compound	case	method	isotropic part of the ¹⁷O hyperfine tensor [MHz]	¹⁷O anisotropic HFCC A<sub>aniso</sub> (A∥ = A<sub>iso</sub> + 2A_aniso) [MHz]	integrated spin magnetization in the atom's Voronoi volume [electrons]	net p-electron spin within the atom's projector augmented-wave sphere [electrons]
m-ZrO<sub>2</sub>	substitutional titanium impurity at the zirconium site adjacent to a substitutional fluorine impurity at the oxygen site, charge 0, spin 1/2, on the O site with 3 Zr at a mean 2.09 Å, about C1 symmetry, nucleus: O with 1 Ti at 2.08 Å and 3 Zr at 2.14 to 2.24 Å, 2.08 Å from the atom with the most spin	HSE	1.85	-3.15	0.019	0.004